{"formula": "Ni1 Ru2 W1", "sg": "I4/mmm, No. 139", "xc": "DFT (PBEsol)", "average DOS within approximately ±0.2 eV of the Fermi level [states/eV per atom]": 1.058, "Fermi-surface average of vF [10⁵ m/s]": 3.952, "G_VRH [GPa]": 136.1, "Hill-averaged Young's modulus [GPa]": 356.3, "C11 [GPa]": 441.2, "C12 [GPa]": 213.7}
{"formula": "Cr1 Ni5", "sg": "P6̄2m, No. 189", "xc": "LDA (VWN)", "average DOS within approximately ±0.2 eV of the Fermi level [states/eV per atom]": 1.618, "maximum site-projected spin moment [μ_B]": 0.000}
{"formula": "Pd2 Ta1", "sg": "Immm, No. 71", "case": "-2.25% uniaxial strain along [001]", "xc": "DFT (r2SCAN)", "average DOS within approximately ±0.2 eV of the Fermi level [states/eV per atom]": 0.562, "Fermi-surface average of vF [10⁵ m/s]": 5.469, "strain energy per atom [meV/atom]": 6.325, "axial stress under uniaxial loading (tensile positive) [GPa]": -6.050}
{"formula": "CaLaAgGa", "sg": "F-43m", "case": "on the lattice of CaLaCuGa", "xc": "DFT (PBEsol)", "average DOS within approximately ±0.2 eV of the Fermi level [states/eV per atom]": 0.649, "Fermi-surface average of vF [10⁵ m/s]": 4.542}
{"formula": "ordered ZrIn₀.₅Al₀.₅", "sg": "P4/mmm, No. 123", "case": "-0.5% biaxial strain in the (100) plane", "xc": "DFT (LDA)", "average DOS within approximately ±0.2 eV of the Fermi level [states/eV per atom]": 0.710, "Fermi-surface average of vF [10⁵ m/s]": 3.930, "strain energy per atom [meV/atom]": 0.560, "average in-plane stress (tensile positive) [GPa]": -0.988}
{"formula": "YPd2In", "sg": "P63/mmc", "case": "at 9 GPa", "xc": "DFT (LDA)", "average DOS within approximately ±0.2 eV of the Fermi level [states/eV per atom]": 0.558}
{"formula": "Al4 Cu1 Ir1", "sg": "R3̄m, No. 166", "xc": "hybrid DFT (HSE06)", "average DOS within approximately ±0.2 eV of the Fermi level [states/eV per atom]": 0.281, "G_VRH [GPa]": 44.06, "Hill-averaged Young's modulus [GPa]": 116.7, "C11 [GPa]": 170.2, "C12 [GPa]": 59.27, "C13 [GPa]": 89.19}
{"formula": "L21 NbRu₂Al", "case": "+1% biaxial strain in the (001) plane", "xc": "MS0", "average DOS within approximately ±0.2 eV of the Fermi level [states/eV per atom]": 0.033, "strain energy per atom [meV/atom]": 4.176, "average in-plane stress (tensile positive) [GPa]": 4.846}
{"formula": "Al1 Sr1", "sg": "Cmcm, No. 63", "xc": "DFT (r2SCAN)", "average DOS within approximately ±0.2 eV of the Fermi level [states/eV per atom]": 0.800, "Fermi-surface average of vF [10⁵ m/s]": 3.520}
{"formula": "N3 Nb2 Ti2", "sg": "I4/mmm, No. 139", "xc": "vdW-DF-cx", "average DOS within approximately ±0.2 eV of the Fermi level [states/eV per atom]": 0.467}
{"formula": "Ge3 Pb5", "sg": "P4̄3m, No. 215", "xc": "DFT (PBEsol)", "average DOS within approximately ±0.2 eV of the Fermi level [states/eV per atom]": 0.219}
{"formula": "Fe1 Hf1 Ni1 Si2", "sg": "I4̄m2, No. 119", "case": "-2.4% uniaxial strain along [001]", "xc": "DFT (PBEsol)", "average DOS within approximately ±0.2 eV of the Fermi level [states/eV per atom]": 0.614, "strain energy per atom [meV/atom]": 6.050, "axial stress under uniaxial loading (tensile positive) [GPa]": -5.667}
{"formula": "Mo2 Nb1 Ti1", "sg": "F4̄3m, No. 216", "xc": "mBEEF", "average DOS within approximately ±0.2 eV of the Fermi level [states/eV per atom]": 1.033, "Fermi-surface average of vF [10⁵ m/s]": 5.330}
{"formula": "WCuAl4", "sg": "I4/mmm", "xc": "hybrid DFT (HSE06)", "average DOS within approximately ±0.2 eV of the Fermi level [states/eV per atom]": 0.124}
{"formula": "As2 Ba2 Mn1 O2 Zn2", "sg": "I4/mmm, No. 139", "case": "+0.5% biaxial strain in the (001) plane", "xc": "DFT (PBEsol)", "average DOS within approximately ±0.2 eV of the Fermi level [states/eV per atom]": 0.329, "spin polarization P close to the Fermi level [%]": -72.63, "maximum site-projected spin moment [μ_B]": 3.882, "strain energy per atom [meV/atom]": 0.019, "average in-plane stress (tensile positive) [GPa]": 0.311}
{"formula": "Pt3Ag2Cu", "sg": "P-3m1", "case": "-1% uniaxial strain along [11-20]", "xc": "r2SCAN+SOC", "average DOS within approximately ±0.2 eV of the Fermi level [states/eV per atom]": 0.406}